Within PET-OMat-S (machine-learned potential), a 2D sheet of GeSe (germanium monoselenide) (remark: doubtful: it relaxed to a cell whose proportions differ from the given one's by over 8%) is found to have a lowest optical phonon at the zone centre (negative if imaginary) of 68.56 cm⁻¹.